Simulation summary

Formula, Symmetry, System, Theory, Remark, Result
Ti₅Ge₃, P6₃/mcm, -1% biaxial strain in the (0001) plane, MACE-MPA-0 (machine-learned potential), -, "E_strain 3.491 meV per atom; average in-plane normal stress (+ tensile, − compressive) -3.469 GPa"
Na₃PaF₈, I4/mmm, -1.2% uniaxial strain along [001], PBEsol, -, E_strain 0.534 meV per atom; uniaxial stress (tension positive) -1.052 GPa
Ga3AlN4, P3m1, -1.2% biaxial strain in the (10-10) plane, PET-OMat-S (machine-learned potential), -, "E_strain 4.035 meV per atom; average in-plane normal stress (+ tensile, − compressive) -4.701 GPa"
HfSnS₂Se₂, Pm, +0.8% biaxial strain in the (100) plane, PET-OMAD-S+D3(BJ) (machine-learned potential), -, "E_strain 1.209 meV per atom; average in-plane normal stress (+ tensile, − compressive) 1.063 GPa"
CsCl-type TiRu, -, "+3% uniaxial strain along [001], other dimensions held", SevenNet-l3i5 (machine-learned potential), -, E_strain 13.73 meV per atom; uniaxial stress (tension positive) 9.700 GPa
Sc5AlN6, C2/m, -0.5% biaxial strain in the (001) plane, PBEsol, -, "E_strain 0.859 meV per atom; average in-plane normal stress (+ tensile, − compressive) -2.371 GPa"
GeBi₄Te₇, P3̄m1, +3% biaxial strain in the (0001) plane, GFN1-xTB (tight binding), -, "E_strain 7.799 meV per atom; average in-plane normal stress (+ tensile, − compressive) 1.412 GPa"
WVO4, Cmmm, "+2.4% uniaxial strain along [100], other dimensions held", MACE-MPA-0 (machine-learned potential), doubtful: it relaxed to a cell whose proportions differ from the given one's by over 8%, E_strain 7.967 meV per atom; uniaxial stress (tension positive) 9.026 GPa